DFT results

Crystal  Space group  Method  Result
trigonal BiH6Li  P312  LDA  E_f 0.3 eV per atom
Ba2MgS2I2  I4/mmm  HSE06  calculated minimum direct band gap 3.617 eV